Relaxed structures from a DFT study of these cases:
- bis(acetylacetonato)dicarbonylruthenium adsorbed on a full inhibitor layer of acetylacetone (enol) (bound by Hacac → C5H7O2* + ½ H2; 2.5 per nm²) on bare Ru(0001)
- the reaction Ru(acac)2(CO)2 → Ru(acac)2(CO)* + CO* (Ru(acac)2(CO)2 = bis(acetylacetonato)dicarbonylruthenium) at a full inhibitor layer of acetylacetone (enol) (bound by Hacac → C5H7O2* + ½ H2; 2.5 per nm²) on bare Ru(0001)
- the reaction [C5H6O2]H* + Ru(acac)2(CO)2 → [C5H6O2]Ru(acac)(CO)2* + Hacac (Ru(acac)2(CO)2 = bis(acetylacetonato)dicarbonylruthenium) at a full inhibitor layer of acetylacetone (enol) (bound by Hacac → C5H7O2* + ½ H2; 2.5 per nm²) on bare Ru(0001)
- bis(acetylacetonato)dicarbonylruthenium adsorbed on a full inhibitor layer of acetylacetone (enol) (bound by Hacac → C5H7O2* + ½ H2; 2.5 per nm²), less one molecule per cell, on bare Ru(0001)
- the reaction Ru(acac)2(CO)2 → Ru(acac)2(CO)* + CO* (Ru(acac)2(CO)2 = bis(acetylacetonato)dicarbonylruthenium) at a full inhibitor layer of acetylacetone (enol) (bound by Hacac → C5H7O2* + ½ H2; 2.5 per nm²), less one molecule per cell, on bare Ru(0001)

They can include metastable forms and reference structures, such as a clean host or a free molecule. Learned potentials proposed many of the starting structures, and made any amorphous part.

A slab (C32H42O14Ru101), relaxed in r2SCAN+rVV10 with the first 50 atoms held:
189
Lattice="13.485 0 0 -6.7425 11.6784 0 0 0 30" pbc="T T F"
Ru 0 1.557 6
Ru 2.697 1.557 6
Ru 5.394 1.557 6
Ru 8.091 1.557 6
Ru 10.788 1.557 6
Ru -1.349 3.893 6
Ru 1.348 3.893 6
Ru 4.045 3.893 6
Ru 6.742 3.893 6
Ru 9.439 3.893 6
Ru -2.697 6.229 6
Ru 0 6.229 6
Ru 2.697 6.229 6
Ru 5.394 6.229 6
Ru 8.091 6.229 6
Ru -4.046 8.564 6
Ru -1.349 8.564 6
Ru 1.348 8.564 6
Ru 4.045 8.564 6
Ru 6.742 8.564 6
Ru -5.394 10.9 6
Ru -2.697 10.9 6
Ru 0 10.9 6
Ru 2.697 10.9 6
Ru 5.394 10.9 6
Ru 1.348 0.779 8.126
Ru 4.045 0.779 8.126
Ru 6.742 0.779 8.126
Ru 9.439 0.779 8.126
Ru 12.136 0.779 8.126
Ru 0 3.114 8.126
Ru 2.697 3.114 8.126
Ru 5.394 3.114 8.126
Ru 8.091 3.114 8.126
Ru 10.788 3.114 8.126
Ru -1.349 5.45 8.126
Ru 1.348 5.45 8.126
Ru 4.045 5.45 8.126
Ru 6.742 5.45 8.126
Ru 9.439 5.45 8.126
Ru -2.697 7.786 8.126
Ru 0 7.786 8.126
Ru 2.697 7.786 8.126
Ru 5.394 7.786 8.126
Ru 8.091 7.786 8.126
Ru -4.046 10.121 8.126
Ru -1.349 10.121 8.126
Ru 1.348 10.121 8.126
Ru 4.045 10.121 8.126
Ru 6.742 10.121 8.126
Ru 1.358 3.879 10.248
Ru 4.052 3.884 10.244
Ru -0.01 6.233 10.226
Ru 2.7 6.226 10.236
Ru 5.409 6.22 10.238
Ru -4.065 8.55 10.238
Ru -1.355 8.56 10.244
Ru 1.344 8.579 10.248
Ru 4.06 8.584 10.242
Ru 6.723 8.568 10.24
Ru -5.396 10.906 10.237
Ru -2.698 10.904 10.23
Ru 0.012 10.908 10.24
Ru 5.384 10.897 10.234
Ru 0.005 1.56 10.263
Ru 2.695 1.565 10.274
Ru 5.382 1.559 10.257
Ru 8.096 1.556 10.261
Ru 10.776 1.556 10.256
Ru -1.342 3.882 10.261
Ru 6.754 3.899 10.276
Ru 9.436 3.894 10.256
Ru -2.702 6.235 10.254
Ru 8.082 6.23 10.251
Ru 2.711 10.91 10.268
Ru 1.362 0.744 12.322
Ru 4.02 0.701 12.331
Ru 6.696 0.77 12.286
Ru 12.144 0.805 12.301
Ru -0.02 3.146 12.331
Ru 5.395 3.105 12.293
Ru 8.093 3.123 12.316
Ru 10.786 3.142 12.277
Ru -1.385 5.426 12.258
Ru 9.456 5.446 12.278
Ru 1.333 5.471 12.255
Ru 4.066 5.461 12.257
Ru -2.705 7.779 12.317
Ru -0.033 7.77 12.298
Ru 2.659 7.768 12.262
Ru 5.418 7.78 12.315
Ru 8.06 7.808 12.291
Ru -4.036 10.109 12.267
Ru -1.352 10.12 12.251
Ru 1.3 10.116 12.314
Ru 6.771 10.084 12.343
Ru 9.453 0.834 12.438
Ru 2.723 3.109 12.406
Ru 6.778 5.497 12.357
Ru 4.054 10.103 12.486
C 3.85 8.526 13.882
C 5.581 10.908 13.873
H -3.745 10.023 14.084
C -3.188 11.053 14.16
H 5.831 3.406 14.265
O 12.319 0.377 14.391
O 6.775 0.703 14.406
C 3.704 3.869 14.407
C 1.222 4.104 14.427
O 3.85 5.251 14.404
O 1.362 5.418 14.352
O 6.674 5.85 14.423
H -2.624 6.422 14.423
C -2.504 7.526 14.442
O -0.134 7.59 14.4
O 2.896 7.866 14.356
C 1.109 11.588 14.448
O 1.486 0.459 14.471
C 9.317 1.918 14.505
H 7.399 2.007 14.541
O 8.158 2.712 14.483
C -0.088 3.541 14.478
H 2.912 5.622 14.525
C 0.921 10.185 14.463
C 9.153 0.513 14.581
C 2.418 3.305 14.554
H 9.064 5.029 14.63
Ru 5.531 9.127 14.63
H -0.088 9.901 14.743
H -2.268 10.796 14.697
H 10.684 3.557 14.826
H -0.839 4.264 14.794
H -0.188 2.567 14.938
C 4.934 3.195 14.905
H 1.699 9.584 14.921
C 2.622 0.126 14.975
H 4.8 2.125 15.031
H 2.331 2.339 15.009
H -3.329 7.913 15.042
H 3.209 11.594 15.01
C -1.205 7.703 15.082
C 10.432 2.58 15.244
H 11.305 1.94 15.254
C 7.27 5.767 15.537
C 8.699 5.338 15.616
H 1.12 7.447 15.642
O 7.358 9.037 15.655
H 0.629 0.914 15.822
H 5.24 3.667 15.848
H 9.315 6.156 15.992
O 4.957 7.545 15.988
C 2.894 0.446 16.34
H 10.104 2.742 16.278
H 8.806 4.499 16.3
O 4.738 10.19 16.334
C -1.098 7.896 16.496
O 1.247 7.54 16.619
H 3.871 0.215 16.744
H -3.833 9.299 16.738
O 0.696 1.207 16.775
C 6.621 6.05 16.752
C 5.453 6.813 16.884
C 7.529 9.296 16.891
H -2.006 8.039 17.063
C 1.937 0.964 17.171
C 0.083 7.798 17.183
C -4.597 8.928 17.422
C 5.329 10.351 17.435
H -4.523 7.837 17.455
H 7.088 5.678 17.657
C 6.611 9.878 17.766
H 3.724 6.287 17.987
C 4.685 6.771 18.184
H 11.59 0.546 18.294
H 3.512 11.065 18.301
H -4.415 9.327 18.419
H 4.465 7.788 18.516
C 4.585 11.174 18.454
C 2.178 1.304 18.596
C 0.18 7.945 18.659
H 2.002 2.372 18.752
H 6.952 10.066 18.775
H 3.194 1.061 18.897
H 0.914 8.717 18.9
H 5.209 6.223 18.966
H 0.543 7.013 19.1
H -0.78 8.202 19.101
H 1.467 0.766 19.228
H 4.853 10.908 19.477

A slab (C20H28O8Ru100), relaxed in r2SCAN+rVV10 with the first 50 atoms held:
156
Lattice="13.485 0 0 -6.7425 11.6784 0 0 0 27.5" pbc="T T F"
Ru 0 1.557 6
Ru 2.697 1.557 6
Ru 5.394 1.557 6
Ru 8.091 1.557 6
Ru 10.788 1.557 6
Ru -1.349 3.893 6
Ru 1.348 3.893 6
Ru 4.045 3.893 6
Ru 6.742 3.893 6
Ru 9.439 3.893 6
Ru -2.697 6.229 6
Ru 0 6.229 6
Ru 2.697 6.229 6
Ru 5.394 6.229 6
Ru 8.091 6.229 6
Ru -4.046 8.564 6
Ru -1.349 8.564 6
Ru 1.348 8.564 6
Ru 4.045 8.564 6
Ru 6.742 8.564 6
Ru -5.394 10.9 6
Ru -2.697 10.9 6
Ru 0 10.9 6
Ru 2.697 10.9 6
Ru 5.394 10.9 6
Ru 1.348 0.779 8.126
Ru 4.045 0.779 8.126
Ru 6.742 0.779 8.126
Ru 9.439 0.779 8.126
Ru 12.136 0.779 8.126
Ru 0 3.114 8.126
Ru 2.697 3.114 8.126
Ru 5.394 3.114 8.126
Ru 8.091 3.114 8.126
Ru 10.788 3.114 8.126
Ru -1.349 5.45 8.126
Ru 1.348 5.45 8.126
Ru 4.045 5.45 8.126
Ru 6.742 5.45 8.126
Ru 9.439 5.45 8.126
Ru -2.697 7.786 8.126
Ru 0 7.786 8.126
Ru 2.697 7.786 8.126
Ru 5.394 7.786 8.126
Ru 8.091 7.786 8.126
Ru -4.046 10.121 8.126
Ru -1.349 10.121 8.126
Ru 1.348 10.121 8.126
Ru 4.045 10.121 8.126
Ru 6.742 10.121 8.126
Ru 5.387 1.56 10.249
Ru 1.349 3.895 10.246
Ru -2.714 6.221 10.249
Ru 2.706 6.224 10.245
Ru 8.087 6.232 10.245
Ru -1.348 8.566 10.246
Ru 1.351 8.572 10.244
Ru -2.704 10.908 10.248
Ru 0.014 10.913 10.235
Ru 2.713 10.901 10.224
Ru 0.005 1.546 10.259
Ru 2.68 1.55 10.254
Ru 8.103 1.554 10.259
Ru 10.785 1.551 10.252
Ru -1.342 3.889 10.251
Ru 4.04 3.893 10.254
Ru 6.75 3.889 10.261
Ru 9.436 3.9 10.256
Ru 0.006 6.221 10.256
Ru 5.396 6.232 10.25
Ru -4.051 8.545 10.251
Ru 4.052 8.562 10.258
Ru 6.748 8.558 10.261
Ru -5.396 10.905 10.262
Ru 5.381 10.909 10.258
Ru 4.049 0.782 12.313
Ru 6.712 0.784 12.287
Ru 12.143 0.768 12.289
Ru -0.025 3.109 12.271
Ru 2.679 3.109 12.302
Ru 5.409 3.118 12.259
Ru 8.093 3.111 12.322
Ru 10.826 3.096 12.269
Ru -1.337 5.428 12.269
Ru 6.765 5.435 12.286
Ru 1.307 5.469 12.344
Ru -2.647 7.768 12.282
Ru 0.002 7.788 12.254
Ru 2.695 7.817 12.291
Ru 5.403 7.756 12.341
Ru -4.029 10.088 12.285
Ru -1.343 10.134 12.251
Ru 1.306 10.106 12.307
Ru 4.075 10.131 12.286
Ru 6.687 10.13 12.291
Ru 1.298 0.758 12.39
Ru 4.071 5.404 12.363
Ru 9.493 5.45 12.372
Ru 8.078 7.861 12.358
Ru 9.497 0.796 12.457
O 5.369 7.245 14.346
O 2.637 7.726 14.335
O 6.821 0.646 14.384
C 2.783 1.527 14.415
C 9.41 1.719 14.433
O 2.659 2.853 14.398
C 2.486 6.432 14.419
O -2.486 7.653 14.394
C 8.299 8.615 14.394
O -4.086 9.618 14.394
C 0.798 10.059 14.443
C 1.082 11.453 14.436
C 4.082 0.947 14.464
O 8.317 2.624 14.512
H 11.066 3.143 14.536
H 6.965 5.045 14.526
C 10.192 5.425 14.482
C 3.644 5.567 14.53
C 1.16 5.873 14.495
C 4.991 6.001 14.514
H -3.261 9.063 14.502
H 6.775 10.183 14.486
C 9.16 0.314 14.555
H 7.519 1.995 14.582
H -2.242 5.125 14.578
C -3.484 6.815 14.597
C 1.596 0.748 14.725
H -0.239 9.818 14.698
H 4.857 1.636 14.781
H 0.398 6.606 14.767
H 1.25 3.012 14.921
H 3.465 4.575 14.915
H 1.531 9.38 14.866
H -2.582 11.639 14.909
H 9.489 4.777 14.997
H 1.055 4.943 15.04
H -4.964 11.391 14.958
H 3.186 11.352 14.975
H 11.405 1.518 15.067
C 10.638 2.282 15.064
C 6.021 5.067 15.102
C 7.16 9.323 15.073
H 5.65 4.043 15.175
C 8.78 7.434 15.21
H 7.971 6.716 15.304
H 6.328 8.652 15.256
C 0.569 1.368 15.435
O 0.415 2.67 15.421
H 5.798 11.581 15.842
H 7.517 9.741 16.024
H 10.424 2.613 16.09
H 6.283 5.426 16.106
H -4.42 7.764 16.229
C -0.318 0.624 16.371
H 12.54 1.316 16.926
H 0.298 0.054 17.069

A slab (C32H42O14Ru101), relaxed in r2SCAN+rVV10 with the first 50 atoms held:
189
Lattice="13.485 0 0 -6.7425 11.6784 0 0 0 30" pbc="T T F"
Ru 0 1.557 6
Ru 2.697 1.557 6
Ru 5.394 1.557 6
Ru 8.091 1.557 6
Ru 10.788 1.557 6
Ru -1.349 3.893 6
Ru 1.348 3.893 6
Ru 4.045 3.893 6
Ru 6.742 3.893 6
Ru 9.439 3.893 6
Ru -2.697 6.229 6
Ru 0 6.229 6
Ru 2.697 6.229 6
Ru 5.394 6.229 6
Ru 8.091 6.229 6
Ru -4.046 8.564 6
Ru -1.349 8.564 6
Ru 1.348 8.564 6
Ru 4.045 8.564 6
Ru 6.742 8.564 6
Ru -5.394 10.9 6
Ru -2.697 10.9 6
Ru 0 10.9 6
Ru 2.697 10.9 6
Ru 5.394 10.9 6
Ru 1.348 0.779 8.126
Ru 4.045 0.779 8.126
Ru 6.742 0.779 8.126
Ru 9.439 0.779 8.126
Ru 12.136 0.779 8.126
Ru 0 3.114 8.126
Ru 2.697 3.114 8.126
Ru 5.394 3.114 8.126
Ru 8.091 3.114 8.126
Ru 10.788 3.114 8.126
Ru -1.349 5.45 8.126
Ru 1.348 5.45 8.126
Ru 4.045 5.45 8.126
Ru 6.742 5.45 8.126
Ru 9.439 5.45 8.126
Ru -2.697 7.786 8.126
Ru 0 7.786 8.126
Ru 2.697 7.786 8.126
Ru 5.394 7.786 8.126
Ru 8.091 7.786 8.126
Ru -4.046 10.121 8.126
Ru -1.349 10.121 8.126
Ru 1.348 10.121 8.126
Ru 4.045 10.121 8.126
Ru 6.742 10.121 8.126
Ru -1.345 3.893 10.244
Ru 1.353 3.892 10.234
Ru 4.046 3.897 10.25
Ru -2.713 6.232 10.249
Ru 0.006 6.224 10.25
Ru 2.71 6.231 10.246
Ru 8.085 6.236 10.243
Ru 0.011 10.914 10.245
Ru 2.709 10.904 10.224
Ru -0.007 1.549 10.251
Ru 10.782 1.549 10.254
Ru 2.694 1.552 10.254
Ru 5.391 1.559 10.252
Ru 8.101 1.553 10.269
Ru 6.751 3.896 10.264
Ru 9.434 3.894 10.253
Ru 5.399 6.236 10.256
Ru -4.055 8.553 10.258
Ru -1.351 8.566 10.25
Ru 1.364 8.566 10.254
Ru 4.04 8.561 10.263
Ru 6.744 8.558 10.267
Ru -5.399 10.903 10.255
Ru -2.707 10.906 10.259
Ru 5.378 10.906 10.253
Ru 1.336 0.815 12.328
Ru 4.018 0.773 12.334
Ru 6.705 0.785 12.304
Ru 12.136 0.77 12.286
Ru -0.018 3.103 12.268
Ru 2.7 3.115 12.256
Ru 5.396 3.133 12.268
Ru 8.094 3.118 12.336
Ru 10.834 3.103 12.264
Ru -1.334 5.437 12.265
Ru 1.306 5.423 12.334
Ru 6.735 5.441 12.29
Ru 9.472 5.421 12.333
Ru -2.651 7.775 12.298
Ru -0.006 7.791 12.254
Ru 2.689 7.783 12.343
Ru 5.376 7.786 12.297
Ru -4.036 10.112 12.293
Ru -1.351 10.127 12.263
Ru 1.309 10.1 12.322
Ru 4.058 10.114 12.288
Ru 6.683 10.131 12.293
Ru 4.076 5.426 12.373
Ru 9.503 0.819 12.481
Ru 8.046 7.813 12.455
O 6.814 0.628 14.407
H 4.002 1.971 14.42
C 2.269 6.135 14.428
O 2.393 7.443 14.362
O -2.756 7.686 14.427
C 8.168 8.885 14.402
H 6.631 10.467 14.369
C 1.067 11.42 14.444
C 3.814 0.877 14.496
O 1.443 0.983 14.454
C 9.456 1.647 14.489
C 0.976 5.523 14.502
C 9.858 5.473 14.475
C -3.823 6.885 14.467
O -4.177 9.719 14.455
C 0.786 10.024 14.455
C 9.159 0.248 14.555
H 7.562 1.974 14.642
O 8.376 2.58 14.623
C 3.46 5.291 14.559
C 8.35 7.482 14.587
H -3.405 9.054 14.552
H 3.252 4.227 14.678
H -0.25 9.772 14.699
H 11.067 3.07 14.842
H 6.697 4.927 14.789
H -2.615 5.178 14.753
H 0.153 6.187 14.759
H 0.913 4.531 14.942
H 9.068 4.862 14.893
H 1.527 9.354 14.884
H 5.463 3.673 14.958
H 7.548 6.909 15.04
C 6.974 9.58 14.956
H 3.168 11.253 14.955
H 4.627 0.448 15.081
C 2.519 0.75 15.124
C 4.707 5.706 15.08
H 6.142 8.885 15.055
H 11.464 1.38 15.151
C 10.671 2.124 15.226
C 5.766 4.664 15.312
O 4.966 6.905 15.49
H 0.342 1.135 15.575
H 7.238 10.025 15.923
H 10.426 2.246 16.291
H 6.003 4.636 16.376
H 0.41 7.921 16.406
C 2.367 0.486 16.528
O 0.083 1.093 16.547
H 8.645 3.797 16.765
H -2.45 4.516 16.885
H 3.242 0.21 17.1
O 4.807 10.399 17.091
C 1.183 0.691 17.179
O 8.296 4.588 17.21
H -0.255 6.499 17.248
C 4.893 9.261 17.217
H 3.804 2.908 17.321
C 0.465 7.312 17.308
O 2.754 7.706 17.291
C 1.87 6.811 17.48
Ru 4.763 7.433 17.549
O 6.751 6.822 17.637
C 9.265 5.318 17.753
C 2.093 5.474 17.833
C 10.61 4.694 17.877
H 1.22 4.841 17.916
O 4.473 5.432 17.929
H 7.468 9.401 17.869
C 3.336 4.86 17.994
C 7.798 7.321 18.128
C 3.41 3.382 18.225
C 9.018 6.589 18.197
H 0.215 7.956 18.156
H 2.437 2.95 18.442
H 10.533 3.725 18.377
H -2.196 5.332 18.438
C 0.991 0.547 18.647
H -3.625 7.103 18.637
C 7.797 8.721 18.657
H -6.576 11.539 18.849
H 4.11 3.169 19.035
H -4.704 9.03 19.002
H 1.895 0.192 19.138
H 0.704 1.51 19.08
C 4.61 7.824 19.337
H 7.083 8.81 19.48
O 4.511 8.053 20.461

A slab (C27H34O12Ru101), relaxed in r2SCAN+rVV10 with the first 50 atoms held:
174
Lattice="13.485 0 0 -6.7425 11.6784 0 0 0 30" pbc="T T F"
Ru 0 1.557 6
Ru 2.697 1.557 6
Ru 5.394 1.557 6
Ru 8.091 1.557 6
Ru 10.788 1.557 6
Ru -1.349 3.893 6
Ru 1.348 3.893 6
Ru 4.045 3.893 6
Ru 6.742 3.893 6
Ru 9.439 3.893 6
Ru -2.697 6.229 6
Ru 0 6.229 6
Ru 2.697 6.229 6
Ru 5.394 6.229 6
Ru 8.091 6.229 6
Ru -4.046 8.564 6
Ru -1.349 8.564 6
Ru 1.348 8.564 6
Ru 4.045 8.564 6
Ru 6.742 8.564 6
Ru -5.394 10.9 6
Ru -2.697 10.9 6
Ru 0 10.9 6
Ru 2.697 10.9 6
Ru 5.394 10.9 6
Ru 1.348 0.779 8.126
Ru 4.045 0.779 8.126
Ru 6.742 0.779 8.126
Ru 9.439 0.779 8.126
Ru 12.136 0.779 8.126
Ru 0 3.114 8.126
Ru 2.697 3.114 8.126
Ru 5.394 3.114 8.126
Ru 8.091 3.114 8.126
Ru 10.788 3.114 8.126
Ru -1.349 5.45 8.126
Ru 1.348 5.45 8.126
Ru 4.045 5.45 8.126
Ru 6.742 5.45 8.126
Ru 9.439 5.45 8.126
Ru -2.697 7.786 8.126
Ru 0 7.786 8.126
Ru 2.697 7.786 8.126
Ru 5.394 7.786 8.126
Ru 8.091 7.786 8.126
Ru -4.046 10.121 8.126
Ru -1.349 10.121 8.126
Ru 1.348 10.121 8.126
Ru 4.045 10.121 8.126
Ru 6.742 10.121 8.126
Ru 5.387 1.557 10.247
Ru -1.343 3.892 10.245
Ru 1.352 3.89 10.236
Ru 0.003 6.23 10.244
Ru 2.712 6.236 10.239
Ru 5.402 6.236 10.242
Ru 8.088 6.233 10.24
Ru 0.012 10.908 10.243
Ru 2.709 10.903 10.226
Ru -0.008 1.549 10.257
Ru 10.786 1.546 10.252
Ru 2.691 1.551 10.263
Ru 8.099 1.554 10.261
Ru 4.043 3.903 10.252
Ru 6.752 3.901 10.254
Ru 9.438 3.897 10.253
Ru -2.714 6.23 10.254
Ru -4.055 8.551 10.262
Ru -1.35 8.566 10.251
Ru 1.368 8.56 10.269
Ru 4.031 8.555 10.276
Ru 6.743 8.559 10.26
Ru -5.4 10.901 10.255
Ru -2.71 10.908 10.26
Ru 5.378 10.902 10.256
Ru 1.329 0.792 12.333
Ru 4.012 0.784 12.336
Ru 6.695 0.78 12.291
Ru 12.136 0.753 12.288
Ru -0.011 3.091 12.269
Ru 2.719 3.114 12.275
Ru 5.403 3.129 12.264
Ru 8.092 3.123 12.319
Ru 10.837 3.098 12.269
Ru -1.331 5.444 12.264
Ru 1.289 5.426 12.342
Ru 6.727 5.448 12.283
Ru 9.476 5.415 12.349
Ru -2.652 7.773 12.297
Ru -0.005 7.793 12.259
Ru 5.376 7.773 12.291
Ru -4.045 10.103 12.299
Ru -1.352 10.124 12.263
Ru 1.316 10.095 12.321
Ru 4.055 10.1 12.297
Ru 6.678 10.121 12.289
Ru 4.086 5.414 12.358
Ru 2.702 7.773 12.386
Ru 9.491 0.813 12.451
Ru 8.036 7.813 12.457
O 6.773 0.675 14.391
C 3.278 4.936 14.4
C 2.096 5.808 14.352
O -2.741 7.669 14.419
C 8.153 8.818 14.431
C 0.788 10.087 14.431
C 1.044 11.492 14.427
C 9.121 0.351 14.546
C 3.856 0.698 14.473
O 1.458 0.871 14.459
C 9.4 1.744 14.454
O 8.306 2.65 14.503
H 3.039 3.859 14.471
C 0.775 5.273 14.452
C 9.902 5.439 14.506
C -3.792 6.844 14.465
O 2.303 7.148 14.53
O -4.209 9.681 14.47
H 7.504 2.03 14.578
H 11.1 3.113 14.629
C 8.372 7.418 14.573
H -3.425 9.035 14.557
H 6.578 10.333 14.572
H 5.376 3.333 14.657
H -0.241 9.822 14.69
H 0.664 4.248 14.803
H -2.571 5.161 14.793
H 0.006 5.956 14.805
H 4.435 1.531 14.895
H 1.519 9.444 14.906
H 3.145 11.388 14.947
H -2.342 11.5 14.851
H 9.124 4.83 14.959
H 7.585 6.814 15.012
C 2.535 0.724 15.13
C 4.491 5.273 15.073
H 6.161 8.696 15.121
C 6.962 9.431 15.083
C 10.612 2.282 15.156
H 6.532 4.588 15.152
H 11.352 1.49 15.265
C 5.521 4.207 15.307
H 0.317 0.894 15.585
O 4.741 6.373 15.69
H 10.322 2.649 16.148
C 3.903 9.143 16.131
H 7.223 9.75 16.1
O 4.355 10.203 16.16
H 5.439 3.884 16.353
Ru 3.161 7.481 16.446
H -1.479 8.427 16.512
C 2.422 0.61 16.55
O 0.071 0.832 16.555
O 2.413 5.635 17.036
O 1.393 8.385 16.98
H 3.324 0.469 17.128
C 1.216 0.646 17.198
H 1.394 3.345 17.172
C 0.349 7.762 17.354
C -0.894 8.605 17.422
C 1.249 5.438 17.514
H -0.631 9.66 17.469
C 0.25 6.4 17.667
C 0.978 4.02 17.921
H -0.712 6.056 18.022
H -0.084 3.821 18.053
C 3.899 7.629 18.134
H -1.517 8.328 18.272
C 1.052 0.475 18.663
H 1.498 3.817 18.862
H -6.27 11.247 18.861
H 0.482 1.31 19.075
H 2.013 0.403 19.167
O 4.368 7.707 19.179

A slab (C27H35O12Ru101), relaxed in r2SCAN+rVV10 with the first 50 atoms held:
175
Lattice="13.485 0 0 -6.7425 11.6784 0 0 0 30" pbc="T T F"
Ru 0 1.557 6
Ru 2.697 1.557 6
Ru 5.394 1.557 6
Ru 8.091 1.557 6
Ru 10.788 1.557 6
Ru -1.349 3.893 6
Ru 1.348 3.893 6
Ru 4.045 3.893 6
Ru 6.742 3.893 6
Ru 9.439 3.893 6
Ru -2.697 6.229 6
Ru 0 6.229 6
Ru 2.697 6.229 6
Ru 5.394 6.229 6
Ru 8.091 6.229 6
Ru -4.046 8.564 6
Ru -1.349 8.564 6
Ru 1.348 8.564 6
Ru 4.045 8.564 6
Ru 6.742 8.564 6
Ru -5.394 10.9 6
Ru -2.697 10.9 6
Ru 0 10.9 6
Ru 2.697 10.9 6
Ru 5.394 10.9 6
Ru 1.348 0.779 8.126
Ru 4.045 0.779 8.126
Ru 6.742 0.779 8.126
Ru 9.439 0.779 8.126
Ru 12.136 0.779 8.126
Ru 0 3.114 8.126
Ru 2.697 3.114 8.126
Ru 5.394 3.114 8.126
Ru 8.091 3.114 8.126
Ru 10.788 3.114 8.126
Ru -1.349 5.45 8.126
Ru 1.348 5.45 8.126
Ru 4.045 5.45 8.126
Ru 6.742 5.45 8.126
Ru 9.439 5.45 8.126
Ru -2.697 7.786 8.126
Ru 0 7.786 8.126
Ru 2.697 7.786 8.126
Ru 5.394 7.786 8.126
Ru 8.091 7.786 8.126
Ru -4.046 10.121 8.126
Ru -1.349 10.121 8.126
Ru 1.348 10.121 8.126
Ru 4.045 10.121 8.126
Ru 6.742 10.121 8.126
Ru 2.706 1.561 10.218
Ru 1.338 3.885 10.208
Ru -2.706 6.228 10.244
Ru 0.005 6.222 10.246
Ru 2.71 6.212 10.249
Ru 5.39 6.218 10.238
Ru -4.048 8.554 10.249
Ru 1.342 8.576 10.244
Ru 4.049 8.563 10.249
Ru -2.705 10.901 10.249
Ru 0.006 10.905 10.236
Ru 2.706 10.908 10.234
Ru 0.02 1.55 10.255
Ru 5.393 1.562 10.256
Ru 8.098 1.552 10.251
Ru 10.791 1.551 10.277
Ru -1.349 3.884 10.259
Ru 4.024 3.908 10.277
Ru 6.74 3.894 10.261
Ru 9.442 3.897 10.26
Ru 8.088 6.231 10.251
Ru -1.348 8.567 10.256
Ru 6.747 8.563 10.268
Ru -5.401 10.906 10.26
Ru 5.389 10.908 10.258
Ru 4.051 0.726 12.284
Ru 6.711 0.755 12.282
Ru 12.16 0.768 12.327
Ru 5.385 3.104 12.296
Ru 8.074 3.117 12.298
Ru 10.813 3.118 12.302
Ru 0.009 3.153 12.288
Ru -1.339 5.422 12.261
Ru 6.732 5.428 12.277
Ru 9.465 5.429 12.337
Ru 1.305 5.49 12.314
Ru -2.66 7.776 12.303
Ru -0.004 7.752 12.277
Ru 2.702 7.843 12.271
Ru 5.384 7.763 12.298
Ru -4.035 10.113 12.293
Ru -1.363 10.133 12.256
Ru 1.316 10.105 12.31
Ru 4.058 10.126 12.268
Ru 6.702 10.103 12.306
Ru 1.379 0.758 12.434
Ru 9.474 0.797 12.417
Ru 2.655 3.073 12.392
Ru 8.06 7.778 12.378
Ru 4.073 5.421 12.49
C 3.569 2.585 14.014
C 0.491 1.085 14.107
C 0.994 6.271 14.341
H 6.216 10.217 14.25
O 6.814 0.648 14.385
C 9.339 1.908 14.44
O 4.757 2.635 14.359
H 11.118 3.249 14.401
C 2.393 6.571 14.416
C -3.936 6.954 14.443
O -2.843 7.723 14.427
O 2.759 7.845 14.388
C 8.098 8.982 14.406
O -4.226 9.742 14.416
C 1.15 11.547 14.433
O 12.809 0.919 14.475
H 7.413 2.019 14.543
O 8.178 2.705 14.466
C 9.697 5.54 14.499
C 4.824 5.948 14.487
O 5.14 7.341 14.459
C 8.251 7.581 14.535
H 4.21 7.778 14.541
H -3.469 9.034 14.519
C 1.03 10.132 14.471
C 9.189 0.501 14.557
C 3.444 5.592 14.585
H 0.35 7.138 14.557
H 6.797 5.029 14.679
H -2.803 5.238 14.831
H 0.649 5.352 14.788
H 0.064 9.747 14.774
H 8.884 4.977 14.946
H 1.87 9.589 14.883
H 3.177 4.647 15.037
H 7.435 7.016 14.953
C 6.921 9.71 14.965
H 3.26 11.606 14.989
Ru 2.037 1.875 15.122
C 10.51 2.593 15.065
C 5.869 5.186 15.249
O 3.439 0.395 15.267
H -1.772 10.131 15.255
H 11.216 1.87 15.46
O 0.625 3.357 15.49
H 5.504 4.2 15.524
H 6.282 9.018 15.51
H 7.277 10.515 15.606
H 10.141 3.245 15.859
H -1.165 5.059 15.942
H 6.123 5.748 16.156
C -1.919 10.507 16.269
C -3.162 11.339 16.29
H -1.061 11.148 16.485
C 0.562 3.979 16.603
O 3.228 2.671 16.662
O 1.015 1.084 16.764
C -0.751 4.659 16.867
H -1.952 9.678 16.975
H -1.453 3.911 17.246
C -4.023 11.235 17.395
C 2.824 3.49 17.54
C 1.512 0.231 17.565
C 1.564 4.096 17.573
H -0.662 5.458 17.602
H 4.686 4.312 18.151
H -3.731 10.54 18.17
H 1.345 4.732 18.419
H 6.448 11.208 18.443
C 3.83 3.811 18.61
C -6.081 11.623 18.771
H 4.2 2.881 19.044
H 0.442 0.883 19.284
H 3.42 4.448 19.391
H -5.605 10.929 19.461
